Simulation summary

formula	system	method	remark	result
clean Co(0001)	surface Co atom (bonded to 9 Co, and to C and W of the adsorbate; level with the adsorbate-free surface's top heavy atom; one of 2 alike) beside reacted W(CO)6 (split into C5O5W (on Co) and CO (on Co)), 1.19 nm⁻² coverage	RPBE ΔSCF on r2SCAN+rVV10 geometries	its lab check passed, but had no case like this; other products may be lower; about the mean of a spin-split line	Co 2p3/2 CLS relative to the substrate component 0.02 eV
bare AlN(10-10)	band of the umbrella of CH3 bonded to N (mixed with the antisymmetric deformation of CH3 bonded to N; the lower in wavenumber of 2 such; one mode per cell) at the reacting site after the step SiMe3(NMe2) → SiMe3* + NMe2*, 0.9 nm² cell	r2SCAN+rVV10	the product may have lower forms	band position (harmonic approximation) 1402 1/cm; ω_harm (D in place of H) 1021 1/cm
amorphous In-Ga oxide (In:Ga = 2:1)	O atom (bonded to 4 In at 2.07 to 2.46 Å), defect-free, quenched sample 1	HSE06 on r2SCAN geometries	such values missed their lab check; a learned potential made the glass; the sign means little, as η is near 1	C_Q(¹⁷O) -2.90 MHz
gaseous TaH	name: tantalum monohydride	B2GP-PLYP-D3(BJ)//ωB97X-D3(BJ)	not checked against measurements; includes a large, rough spin-orbit shift; a ground state's spin is unsure	vertical ionisation energy (VIE) 7.22 eV; first adiabatic ionization energy 7.22 eV
reaction Rh(CO)2(NO)(g) + e⁻ → Rh(CO)(NO)⁻(g) + CO⁺(g) + e⁻	-	r2SCAN-D4//ωB97X-D3(BJ)	not checked against measurements	minimum energy thermochemically required for the reaction at 0 K 13.89 eV
ThCr2Si2-type SrCo2Si2	at the r2SCAN equilibrium geometry	HSE06 + Boltzmann transport with a constant mean free path	the same calculation in r2SCAN missed its lab check; the mean Hall coefficient's sign depends on the scattering that is assumed	1/(e·abs(mean R_H)) at 295 K 5.60 ×10²² cm⁻³; μ_Hall/ℓ (T = 295 K, MFP ℓ in nm) 0.508 cm² V⁻¹ s⁻¹
a-SiO2 surface at a coverage of 4.1 Si-CH3 nm⁻²	etch step (*O)2Si(CH3)2 + HF(g) → (*O)2SiF(CH3) + CH4(g) (HF replacing CH3), reacting Si: initial d(Si-O) = 1.64, 1.65 Å, d(Si-C) = 1.84, 1.85 Å, 1.84 Å bond broken, 1.45 nm² supercell	RPBE//r2SCAN+rVV10	not checked against measurements; one patch of a glass that a learned potential made; one site of one small amorphous model	reactant adsorption energy (negative if bound) -0.18 eV
gaseous Zn(NHMe)⁺	singlet, cation of: (methylamido)zinc	ωB97X-D3(BJ)	a ground state's spin is unsure; the ion is at best metastable	vibrational zero-point energy 1.438 eV; smallest harmonic wavenumber 190 1/cm; highest vibrational frequency in the harmonic approximation 3483 1/cm
gas-phase reaction SiH3(NHMe) → SiH4 + HN=CH2	-	transition-state theory on r2SCAN-D4//PBE0-D3(BJ)	not checked against measurements	log10 of the first-order rate coefficient at the high-pressure limit, in s⁻¹, at 200 °C -22.9; log10 of the first-order rate coefficient at the high-pressure limit, in s⁻¹, at 300 °C -16.6; log10 of the first-order rate coefficient at the high-pressure limit, in s⁻¹, at 400 °C -12.3
sublimation 1/4 Cu4(C3F5O2)4(s) → CuC3F5O2(g) (C3F5O2 has SMILES O=C([O-])C(F)(F)C(F)(F)F)	molecular crystal, P-1, Z = 2 (primitive cell), ordered model of the disordered structure	rev-vdW-DF2	this method missed its lab check on differences between like compounds; probably too high, as the crystal has no thermal expansion or disorder; the crystal's bond lengths may be wrong, to judge by measurements; a very soft mode may overstate the entropy and pressure	ΔS_subl (T = 298 K, P = 1 bar) 233 J/(mol K)
polar Pca2₁ phase of Hf0.5Zr0.5O2 with 12.5 cat.% Lu and compensating vacancies on 3.12% of O sites	σ = 0, single SQS configuration, Hf14Zr14Lu4O62	DFT-LDA	not checked against measurements	a-axis length 5.184 Å; lattice constant b 5.025 Å; unit-cell edge c 5.063 Å
Σ19 [1-10](331) symmetric tilt boundary in CsCl-type RuAl	-	DFT (PBEsol)	not checked against measurements	separation work 3.83 J m⁻²
regular O atom near the interface of amorphous Al2O3 on β-Ga2O3(-201)	5.0 Å into the amorphous Al2O3 from interface 1, total charge +1, reaction: O-H → H on another O, sought towards the channel's middle	hybrid DFT (HSE06)	one path at one site in one model; the products have a lower arrangement; not checked against measurements	barrier height for the reverse reaction 0.59 eV; ΔE = E_final − E_initial 0.39 eV
interstitial H at the NiAl(110)/Ta-terminated WC-type TaN(0001) interface	interfacial solute density of one atom per 1.51 nm², 13:20 surface cells in coincidence at 16.1°, TaN side strained by 1.5% and -0.6%	DFT (PBEsol)	the same calculation in r2SCAN missed its lab check; an idealized interface, with no sites tried inside the TaN; the conductor would break within itself first	change in ideal work of separation per segregant atom, Rice-Wang thermodynamic model, segregant on the NiAl fracture surface (negative if embrittling) -0.27 eV
protolytic cleavage of a ligand from TiI4 by CH3CH(CH3)OH yielding Ti(CH3CH(CH3)O)I3 and HI in the gas phase	-	ωB97X-D3(BJ)	-	entropy of reaction at 298 K and 1 bar 1.5 J/(mol K); change in zero-point energy on reaction -12.9 kJ mol⁻¹
O interstitial in amorphous InGaZnO4	at a site where it rests at charge 0 as a peroxide ion, with O bonded to Ga at 1.99 Å, Zn at 2.06 Å, In at 2.30 Å, and O bonded to Zn at 1.99 Å, Zn at 2.20 Å	DFT (r2SCAN)	a learned potential made the glass; not checked against measurements, and a related check on crystals missed; a single hole may be bound too weakly; one site in one model; the holes would rather be in the valence band	(0/-1) charge transition level below the CBM 1.35 eV; (0/-1) charge transition level above the VBM -0.09 eV
reaction Mo(C6H6)* → Mo(cyclo[CCHCHCHCHCH])* + H* on Si-terminated tetragonal MoSi2(112)	-	r2SCAN+rVV10//rev-vdW-DF2	the same calculation in rev-vdW-DF2 missed its lab check	transition-state energy relative to the adsorbed reactant 2.02 eV
substrate-free Hf0.5Zr0.5O2 film 5 cation layers thick, cut parallel to the (-111) plane of the monoclinic P21/c crystal	Hf and Zr ordered in alternating planes, 2 × (O → NH) per face per 44 Å² surface cell	one-shot HSE06 on r2SCAN+rVV10 orbitals and geometries	not checked against measurements; sensitive to the arrangement of H	shift in bulk-based ionization potential from the bare-slab value (averaged over both surfaces) -1.12 eV
4H-SiC	Si–vacancy complex (SiC–VC), 4H polytype, charge +1, spin 1/2, on the quasi-cubic site of C and the quasi-cubic site of C, about C1 symmetry, nucleus: Si with 3 C at 1.87 to 1.92 Å and 1 Si at 2.56 Å, 3.3 Å from the atom with the most spin	DD-PBE0 on HSE06 geometries	the isotropic part lacks core polarization	²⁹Si a_iso -37.0 MHz; silicon-29 dipolar hyperfine coupling constant (A∥ − A_iso)/2 -6.77 MHz
Rh(cyclo[CH2CH2CHCHCH2CHCHCH])Cp adsorbed on Rh(111)	-	optB88-vdW//rev-vdW-DF2	the same calculation in rev-vdW-DF2 missed its lab check; a bond is so stretched that an adsorbate may be little more than its pieces	formation energy, ΔE_form, using solid Rh, CH4 gas and H2 gas as references 11.41 eV
surface reaction H2* + F* → HF* + H* on the Mo(111) surface	-	harmonic transition-state theory on RPBE//rev-vdW-DF2	only an estimate, as no saddle converged	200 °C forward rate constant per site at unit coverages, log10(k/s⁻¹) 5.7; 300 °C forward rate constant per site at unit coverages, log10(k/s⁻¹) 7.0; 400 °C forward rate constant per site at unit coverages, log10(k/s⁻¹) 7.9; log10 of the reverse rate constant in s⁻¹ at 300 °C, per site at unit coverages 12.8
amorphous In-Ga-Zn oxide (In:Ga:Zn = 2:3:1)	O atom (neighbours Ga at 1.82 Å (which has 3 O), Ga at 1.85 Å (4 O), Zn at 1.95 Å (4 O); 3.03 Å from the defect) at an O vacancy (charge +1; the missing O was bonded to 2 In and 2 Ga; nearest metals Ga at 1.9 Å, In at 2.3 Å, Ga at 2.5 Å, In at 2.8 Å and In at 3.6 Å)	HSE06 on r2SCAN geometries	not checked against measurements; a learned potential made the glass; it may ionize in a larger cell; this form is never the stable one in HSE06	A_iso(¹⁷O) -34.6 MHz; smallest-magnitude principal component of the oxygen-17 hyperfine interaction -27.0 MHz; intermediate-magnitude principal component of the oxygen-17 hyperfine interaction -27.5 MHz; principal ¹⁷O hyperfine coupling constant of largest magnitude -49.4 MHz
amorphous multicomponent oxide with In, Ga and Zn cations in a mole ratio of 4:1:1	In atom (bonded to 6 O; 2.95 Å from the defect) at interstitial H (charge +1; as a hydroxyl; nearest metals Ga at 2.4 Å, In at 2.6 Å, In at 2.6 Å, In at 2.9 Å and Ga at 3.2 Å)	HSE06 on r2SCAN geometries	such values missed their lab check, which had only other elements; a learned potential made the glass; the sign means little, as η is near 1	quadrupole coupling constant C_Q of ¹¹⁵In -131 MHz
hydrogen loss from the Cp ligand on Co/Si-terminated CoSi2(110) (C₅H₅* → cyclo[CCHCHCHCH]* + H*)	-	RPBE//rev-vdW-DF2	not checked against measurements	reaction energy for separately adsorbed reactants and products 0.31 eV
gaseous triaz	name: the neutral radical of the 1,3-diisopropyltriazenido ligand	ωB97X-D3(BJ)	-	lowest sum of Hirshfeld atomic charges over one CH3 group 0.02 e; Hirshfeld charge of the most positive CH3 group 0.03 e; partial charge per CH group (Hirshfeld) 0.05 e; least positive Hirshfeld partial charge among the nitrogen atoms -0.11 e; highest q_Hirshfeld among the N atoms 0.02 e; Hirshfeld spin population of each CH3 fragment 0.01
pair of neutral Si and Sr atoms in vacuum	most stable electronic state found, E = 0 for the dissociated atoms	scalar-relativistic PBE0	not checked against measurements	E_int at R = 1.1 Å 77.38 eV; E_int at R = 1.2 Å 51.71 eV; E_int at R = 1.3 Å 34.47 eV; E_int at R = 1.4 Å 23.03 eV; E_int at R = 1.5 Å 15.47 eV; E_int at R = 1.6 Å 10.44 eV
cation-codoped polar orthorhombic ZrO2 containing Y (6.25% of cation sites) and Ta (6.25% of cation sites)	(001) thin film, in-plane biaxial strain 0%, one Zr28Y2Ta2O64 quasirandom supercell, homogeneous ferroelectric switching with the path passing through the tetragonal polymorph	r2SCAN+rVV10	this method missed its lab check; probably an upper bound; real films switch at far lower fields	homogeneous-switching coercive field from the path's steepest slope, forward 10.5 MV/cm; ideal coercive field from the steepest point of the switching energy profile, backward 8.9 MV/cm
B adsorbed on Si-terminated TaSi2(10-12)	B areal density 1.0 nm⁻², minimum-energy site	BEEF-vdW on rescaled rev-vdW-DF2 geometries	the same calculation in rev-vdW-DF2 missed its lab check on pure metals	energy change on dissociating gaseous BH3 into one B adatom and 3/2 H2(g) (negative if energy is released) -0.81 eV
the gas-phase dissociation RhF2(NH2)⁻ → RhF2⁻ + NH2	-	ωB97M-V//ωB97X-D3(BJ)	not checked against measurements	energy change on dissociation at 0 K 2.00 eV
gaseous ZnCl(OH)	name: chloro(hydroxo)zinc	ωB97X-D3(BJ)	-	internuclear separation R(Zn–Cl) 2.084 Å; internuclear separation R(Zn–O) 1.769 Å; angle Cl-Zn-O 177 degrees
fcc Rh(111) / one sheet of graphene / fcc Rh(111) junction	listed from the bottom up, matched at 13:16:13 surface cells, strained by up to 0.8%, each crystal's close-packed rows turned from the last one's by 14° then 14°, the two leads aligned, taking the sheet's zigzag rows	r2SCAN+rVV10	an idealized interface; a layer is distorted or partly rebuilt	interlayer spacing (between the lower Rh and the graphene) 2.45 Å; shortest Rh-C distance (between the lower Rh and the graphene) 2.08 Å
free-standing (101) slab of polar orthorhombic (Pca21) HfO2 with 8 cation layers	polar axis [001], F-substituted surfaces, 1 O per 36 Å² on each face exchanged for 2 F apiece	r2SCAN+rVV10	not checked against measurements; it may have no barrier to the lower form; only metastable; the k-mesh can miss a band edge	bulk-referenced electron affinity (positive polarization face) 2.53 eV; χ (bulk CBM, P⁻ surface) 4.87 eV